Computed values

The (010) surface of Bi3PS3 [P21/m] (10.2 Å slab) was studied in HSE, where its calculated band gap equals 0.4 eV.
Within HSE, a (010) film of Pt5In (about 8 Å thick ({110} on the underlying cubic axes), with Rh for the outermost Pt) is found to have a calculated band gap of 0.0 eV.
ordered RbTe0.5Se0.5S2 [P1] was studied in DD-PBE0, where its calculated band gap equals 2.2 eV.
BaSrRhGe (barium strontium rhodium germanide) [R3m] was studied in r2SCAN+SOC, where its calculated band gap equals 0.0 eV.
Within HSE12s+SOC, the (110) surface of YScRuAg [P4mm] (9.3 Å film) is found to have a calculated band gap of 0.0 eV.
The (100) surface of ZrTaC2 [P4/nmm] (4.8 Å film) was studied in vdW-DF-cx, where its calculated band gap equals 0.0 eV.
The (010) surface of Ba2N2At [C2/c] (8.8 Å slab) was studied in HSE, where its calculated band gap equals 1.1 eV.
The (110) surface of YScAuAg intermetallic [P4mm] (9.7 Å slab) was studied in HSE, where its calculated band gap equals 0.0 eV.
Hf2TiSiGe [Pmc21] was studied in HSE, where its calculated band gap equals 0.0 eV.
The (010) surface of BaCF [C2/m] (10.8 Å slab) was studied in HSE, where its calculated band gap equals 4.1 eV.
Within HSE, the (100) surface of CdSn2Te3 (cadmium tin telluride) [I4/mmm] (6.6 Å slab) is found to have a calculated band gap of 0.0 eV.
Within GGA-PBEsol, CoPd2Se4 (cobalt palladium selenide) [C2/m] is found to have a calculated band gap of 0.0 eV.
Within HSE03, the (100) surface of Hf2Co2Au [P4/mbm] (3.5 Å film) is found to have a calculated band gap of 0.0 eV.
Within HSEsol, the (10-11) surface of Zn4Al intermetallic [R-3m] (9.6 Å slab) is found to have a calculated band gap of 0.0 eV.
Ni4CuSe8 [F-43m] was studied in HSE12, where its calculated band gap equals 0.0 eV.
Within HSE, the (100) surface of VPt2Pd6 [Fmmm] (7.7 Å film) is found to have a calculated band gap of 0.0 eV.